Calculations on CuBa₂O₃ (space group Immm) with DFT (r2SCAN) yield a volume of 17.0 Å³ per atom.